r2SCAN gives an In atom (bonded to 5 O; 3.14 Å from the defect) at an O vacancy with one H 3.7 Å away (charge -1; as H on metal; the missing O was bonded to 1 In, 1 Ga and 1 Zn; the metals nearest to the vacant site are In at 2.2 Å, In at 2.6 Å, Ga at 3.3 Å, Zn at 3.6 Å and Ga at 3.8 Å) in amorphous In-Ga-Zn oxide (In:Ga:Zn = 2:1:1) (remark: such values missed their lab check, which had only other elements; a learned potential made the glass; it may ionize in a larger cell; metals trap two of the electrons, and in HSE06 such forms are almost never as stable as charge +1; includes a lasting rearrangement of the glass) a ¹¹⁵In quadrupolar coupling constant C_Q of 307 MHz and an electric field gradient asymmetry parameter of 0.84.